{"compound": "AgPS", "space_group": "Pnma", "method": "hybrid DFT (HSE06)", "volume [Å³/atom]": 21.0}
{"compound": "Sc5SiS4", "space_group": "I4/m", "method": "PET-MAD-S 1.6 (machine-learned potential)", "volume [Å³/atom]": 18.3}
{"compound": "K2AuBr5", "space_group": "C2/m", "method": "SevenNet-l3i5+D3(BJ) (machine-learned potential)", "volume [Å³/atom]": 32.3}
{"compound": "Ta8CuAuAl2", "space_group": "P422", "method": "DFT (r2SCAN)", "volume [Å³/atom]": 17.1}